clean Pt(111) surface, Cl atom (in Cl4Ta; bonded to Ta; one of 2 alike) of the adsorbed product of the step TaCl5 → TaCl4* + Cl*, coverage 0.94 × 10¹⁴ cm⁻² / PBEsol ΔSCF on r²SCAN+rVV10 geometries (remark: not checked against measurements; the program warned about the relaxation's electronic state; the product may have lower forms) / ΔE_B(Cl 2p3/2) + Φ(adsorbate-free surface), relative to the average over 5 Cl bonded to Ta in gaseous TaCl5 -2.08 eV